Simulation summary

Within DFT-r2SCAN, Ga2NbTi3 (space group P-3m1) is found to have a Ga 4p electron count per atom (filled states) of 2.6 and a mean energy of the filled gallium 4p states measured from the Fermi level of -2.40 eV.